DFT results

InAlP2 [P-4m2], Sn on In's site by r²SCAN (remark: this charge state isn't settled) => nearest-neighbour distance d_NN of Sn (neighbour: P), charge 0 2.60 Å, Sn off-site displacement, q = 0 0.01 Å